Computed values

Task: estimate the PBE0@PBE result for a (010)-oriented Al1 As1 Ga2 P2 surface (Cm, #8) (5.9 Å film).
Answer: ionization potential 6.16 eV

Task: estimate the HSE06 result for a (010)-oriented Ge1 N4 Si2 surface (P2_1/m, #11) (7.4 Å film).
Answer: ionization potential 6.67 eV